First-principles data

When Bi at the As position (Bi_As) in Sc4Sb2AsTe (P2/m) (substituted fraction x = 1/4) is calculated with r2SCAN+SOC (remark: doubtful: it includes the strain energy of another functional's geometry), the substitution energy is 1.43 eV.
When a neutral Ti vacancy (next to 4 Ni, 6 Si and 2 Ti) in HfTi3Ni3Si5 (Pm) (24-atom cell, from the pure elements) is calculated with PET-OMat-S (machine-learned potential), the formation energy is 2.39 eV.
We ran DFT (PBEsol) on the (110) MnCoCdSi surface (P4mm) (5.8 Å thick) and found that its density of states within about 0.2 eV of the Fermi level is 0.778 states/eV per atom, its spin polarisation near the Fermi level is -20.84 % and its largest spin moment on one atom is 3.105 μB.
We ran PBEsol+SOC on the (110) surface of Ti3Fe4Ga (P4/mmm) (4.1 Å film) (remark: doubtful) and found that its work function is 4.32 eV.
We ran HSE12s on the (001) Pd6CuGa5 surface (P2/m) (18.4 Å thick) (remark: doubtful: it includes the strain energy of another functional's geometry) and found that its surface energy is 1.01 J/m².
We ran r2SCAN meta-GGA on a neutral Bi vacancy (V_Bi) in HfZrBi (I4mm) (periodic cell with 27 atoms) and found that its density of states within about 0.4 eV of the Fermi level is 0.803 states/eV per atom.
When Si substituting for C in Ti2C (I41/amd) (1 in 8) is calculated with HSE12s, the density of states within about 0.4 eV of the Fermi level is 0.401 states/eV per atom.
We ran DFT (PBEsol) on MnNi5 (Cmmm) and found that its volume is 10.7 Å³ per atom.
When the (100) surface of UBiTe (P4/nmm) (10.9 Å film) is calculated with DFT (PBEsol), the work function is 3.93 eV.
We ran r2SCAN meta-GGA on the (100) La2Sc2Sb2P surface (I4/mmm) (7.2 Å thick) and found that its mean distance to the nearest neighbour is 2.779 Å, its distance between the film's outermost nuclei is 5.497 Å and its shortest distance between two atoms is 2.423 Å.
When Nb5Sn (C2/m) is calculated with DFT-LDA, the density of states within about 0.4 eV of the Fermi level is 0.877 states/eV per atom.
We ran HISS on the (100) surface of Ba5RhAu2 (Pbam) (9.0 Å film) and found that its calculated band gap is 0.00 eV.
We ran DFT-LDA on a neutral interstitial F atom (F_i) in CdZnGeO4 (Cm) (28-atom cell, chemical potentials of the pure elements) (remark: doubtful: it includes the strain energy of another functional's geometry) and found that its formation energy is -0.99 eV.
When the (111) surface of Rh3Sn (Pm-3m) (9.0 Å film) is calculated with rev-vdW-DF2 (remark: doubtful: it includes the strain energy of another functional's geometry), the surface energy is 1.60 J/m².
When the (110) CaRhN surface (P4/mmm) (10.1 Å thick) is calculated with r2SCAN+SOC, the calculated band gap is 0.00 eV.
When a neutral Mn vacancy (V_Mn) in MnWO4 (Cmcm) (periodic cell with 36 atoms) is calculated with DSH (remark: not the ground state; doubtful: the k-mesh, or the interpolation on it, may be too coarse), the calculated gap between filled and empty levels is 0.674 eV.